Calculations on MgCd2ZnO4 (Pm) (+3.6% biaxial strain in the (001) plane) with PBEsol yield a longest O bond length in the first coordination shell of 2.225 Å and a strain along the (001) plane normal of -4.017 %.

With r²SCAN+D3(BJ), we obtain for MgSc2GeO6 (P21/c) (at 5 GPa) an electron effective mass m* of 1.84 m₀.